compound	space group	theory	g(EF) [per eV per atom]
Ni3Pt3Sn2	Pmmm	r²SCAN	0.33